## Y4Ga2O [P21/m], (011) surface
r2SCAN meta-GGA results
WF: 3.41 eV

## Sc3Ru2Au(10-13) surface [No. 164]
r2SCAN meta-GGA results
WF: 3.92 eV

## InAlSe2 [I4/mcm], (110) surface
r2SCAN meta-GGA results
WF: 4.67 eV

## GdPt3 [Pm-3m], (110) surface
r2SCAN meta-GGA results
WF: 4.19 eV

## La3Mg7In4(201) surface [No. 12]
r2SCAN+rVV10 results
WF: 3.17 eV

## Y4Pd2InGe4(001) surface [No. 12]
r2SCAN meta-GGA results
WF: 2.91 eV

## Mn2Co5SiB2(110) surface [No. 127]
r2SCAN meta-GGA results
WF: 4.39 eV

## Ti4MoTe4 [I4/m], (210) surface
GGA-PBEsol results
WF: 3.63 eV

## Sc3CuSi2(101) surface [No. 62]
r2SCAN+rVV10 results
WF: 3.02 eV

## Cu13Si2(11-2) surface [No. 2]
r2SCAN+rVV10 results
WF: 4.99 eV

## Pd6Ag2S(311) surface [No. 225]
r2SCAN meta-GGA results
WF: 4.85 eV

## Hf2CuGe4(131) surface [No. 63]
DFT-LDA results
WF: 4.57 eV

## TaRh2(100) surface [No. 62]
r2SCAN meta-GGA results
WF: 4.22 eV

## LaPt2Si2 [P4/nmm], (101) surface
r2SCAN meta-GGA results
WF: 2.97 eV

## Hf2PdSb3(111) surface [No. 115]
GGA-PBEsol results
WF: 4.44 eV

## D019 Fe3Ge(21-30) surface [No. 194]
r2SCAN meta-GGA results
WF: 4.35 eV